Calculations on As1 Fr2 Na1 (No. 194) with r²SCAN+rVV10 yield a Bader partial charge averaged over Fr sites of 0.57 e, a Bader partial charge averaged over Na sites of 0.76 e and a Bader partial charge averaged over As sites of -1.90 e. With r²SCAN+rVV10, we obtain for Bi1 Sb1 (No. 10) a Bader partial charge averaged over Bi sites of 0.14 e and a Bader partial charge averaged over Sb sites of -0.14 e. Calculations on Ca2 La1 Zn2 (No. 63) with r2SCAN yield a Bader partial charge averaged over Ca sites of 1.07 e, a Bader partial charge averaged over La sites of 0.60 e and a Bader partial charge averaged over Zn sites of -1.37 e. Calculations on Ba1 In2 Ni1 (No. 63) with r2SCAN yield a Bader partial charge averaged over Ba sites of 1.19 e, a Bader partial charge averaged over Ni sites of -0.64 e and a Bader partial charge averaged over In sites of -0.27 e. Calculations on O6 Sr2 Tc1 Y1 (No. 14) with r2SCAN yield a Bader partial charge averaged over Sr sites of 1.62 e, a Bader partial charge averaged over Y sites of 2.18 e, a Bader partial charge averaged over Tc sites of 2.36 e and a Bader partial charge averaged over O sites of -1.30 e. Calculations on Ir2 Ni1 Rh1 (No. 12) with r2SCAN yield a Bader partial charge averaged over Ni sites of 0.33 e, a Bader partial charge averaged over Rh sites of 0.04 e and a Bader partial charge averaged over Ir sites of -0.18 e. Calculations on Ba5 S6 Y1 (No. 12) with r²SCAN+rVV10 yield a Bader partial charge averaged over Ba sites of 1.38 e, a Bader partial charge averaged over Y sites of 2.00 e and a Bader partial charge averaged over S sites of -1.49 e. Calculations on Ca3 Pt1 (No. 63) with r²SCAN+rVV10 yield a Bader partial charge averaged over Ca sites of 1.02 e and a Bader partial charge averaged over Pt sites of -3.05 e. Calculations on Mn5 Rh6 Si1 (No. 71) with r2SCAN yield a Bader partial charge averaged over Mn sites of 0.83 e, a Bader partial charge averaged over Rh sites of -0.80 e and a Bader partial charge averaged over Si sites of 0.68 e. Calculations on Eu1 H6 Ir1 Na1 (No. 216) with r2SCAN yield a Bader partial charge averaged over Na sites of 0.86 e, a Bader partial charge averaged over Eu sites of 1.51 e, a Bader partial charge averaged over Ir sites of -0.03 e and a Bader partial charge averaged over H sites of -0.39 e. With r2SCAN, we obtain for Ni1 Rh1 Ta2 (No. 139) a Bader partial charge averaged over Ta sites of 0.93 e, a Bader partial charge averaged over Ni sites of -0.65 e and a Bader partial charge averaged over Rh sites of -1.21 e. Calculations on In3 Ni2 Rh1 Y3 (No. 189) with r2SCAN yield a Bader partial charge averaged over Y sites of 1.61 e, a Bader partial charge averaged over Ni sites of -1.30 e, a Bader partial charge averaged over Rh sites of -1.29 e and a Bader partial charge averaged over In sites of -0.31 e. Calculations on La3 Sb2 Sn1 (No. 71) with r²SCAN+rVV10 yield a Bader partial charge averaged over La sites of 1.52 e, a Bader partial charge averaged over Sn sites of -1.44 e and a Bader partial charge averaged over Sb sites of -1.57 e. With r2SCAN, we obtain for As1 Cu1 Mg1 (No. 186) a Bader partial charge averaged over Mg sites of 1.65 e, a Bader partial charge averaged over Cu sites of -0.23 e and a Bader partial charge averaged over As sites of -1.42 e. Calculations on Ni2 P1 Pt1 (No. 63) with r2SCAN yield a Bader partial charge averaged over Ni sites of 0.24 e, a Bader partial charge averaged over Pt sites of -0.33 e and a Bader partial charge averaged over P sites of -0.15 e. Calculations on Ge1 Sb1 V1 (No. 129) with r2SCAN yield a Bader partial charge averaged over V sites of 0.91 e, a Bader partial charge averaged over Ge sites of -0.43 e and a Bader partial charge averaged over Sb sites of -0.49 e. With r²SCAN+rVV10, we obtain for At6 Rb2 Ti1 (No. 225) a Bader partial charge averaged over Rb sites of 0.85 e, a Bader partial charge averaged over Ti sites of 1.62 e and a Bader partial charge averaged over At sites of -0.55 e. With r²SCAN+U, we obtain for As2 Fe3 O16 (No. 1) a Bader partial charge averaged over Fe sites of 1.88 e, a Bader partial charge averaged over As sites of 2.87 e and a Bader partial charge averaged over O sites of -0.71 e. With r2SCAN, we obtain for Ca2Pd6Zn9 (P6/mmm) a Bader partial charge averaged over Ca sites of 1.43 e, a Bader partial charge averaged over Pd sites of -0.71 e and a Bader partial charge averaged over Zn sites of 0.15 e. With r2SCAN, we obtain for YRh4Al3 (R-3m) a Bader partial charge averaged over Y sites of 1.63 e, a Bader partial charge averaged over Rh sites of -1.79 e and a Bader partial charge averaged over Al sites of 1.85 e. Calculations on C14H16Ag2F6N6O8S2 (C2/m) with r²SCAN+rVV10 yield a Bader partial charge averaged over F sites of -0.67 e. With r2SCAN, we obtain for Al1 Sr2 Zn1 (No. 11) a Bader partial charge averaged over Sr sites of 1.26 e, a Bader partial charge averaged over Zn sites of -1.65 e and a Bader partial charge averaged over Al sites of -0.87 e. With r2SCAN, we obtain for V5Se2S6 (C2/m) a Bader partial charge averaged over V sites of 1.49 e, a Bader partial charge averaged over Se sites of -0.82 e and a Bader partial charge averaged over S sites of -0.96 e. With r2SCAN, we obtain for Au1 C1 Rh1 Sr2 (No. 123) a Bader partial charge averaged over Sr sites of 1.42 e, a Bader partial charge averaged over Rh sites of -0.49 e, a Bader partial charge averaged over Au sites of -1.12 e and a Bader partial charge averaged over C sites of -1.23 e. Calculations on Pd2SbTe2 (P63/mmc) with r²SCAN+rVV10 yield a Bader partial charge averaged over Pd sites of -0.31 e, a Bader partial charge averaged over Sb sites of 0.52 e and a Bader partial charge averaged over Te sites of 0.05 e. Calculations on Ca6RhSb2 (P-62m) with r²SCAN+rVV10 yield a Bader partial charge averaged over Ca sites of 1.28 e, a Bader partial charge averaged over Rh sites of -3.24 e and a Bader partial charge averaged over Sb sites of -2.21 e. Calculations on Ca1 Cu2 S2 (No. 141) with r2SCAN yield a Bader partial charge averaged over Ca sites of 1.54 e, a Bader partial charge averaged over Cu sites of 0.39 e and a Bader partial charge averaged over S sites of -1.15 e. With r²SCAN+U, we obtain for Fe2SiO4 (Pnma) a Bader partial charge averaged over Fe sites of 1.49 e, a Bader partial charge averaged over Si sites of 3.30 e and a Bader partial charge averaged over O sites of -1.57 e. Calculations on Mg2NiO4 (Imma) with r²SCAN+U yield a Bader partial charge averaged over Mg sites of 1.75 e, a Bader partial charge averaged over Ni sites of 1.56 e and a Bader partial charge averaged over O sites of -1.26 e. Calculations on K2AuAsI6 (R3) with r²SCAN+rVV10 yield a Bader partial charge averaged over K sites of 0.85 e, a Bader partial charge averaged over Au sites of -0.03 e, a Bader partial charge averaged over As sites of 0.63 e and a Bader partial charge averaged over I sites of -0.38 e. With r2SCAN, we obtain for Ba1 Ge2 Ir1 Pd1 (No. 119) a Bader partial charge averaged over Ba sites of 1.31 e, a Bader partial charge averaged over Ir sites of -0.80 e, a Bader partial charge averaged over Pd sites of -0.41 e and a Bader partial charge averaged over Ge sites of -0.05 e. With r²SCAN+rVV10, we obtain for Bi2 Ge1 La4 (No. 122) a Bader partial charge averaged over La sites of 1.30 e, a Bader partial charge averaged over Ge sites of -1.94 e and a Bader partial charge averaged over Bi sites of -1.64 e.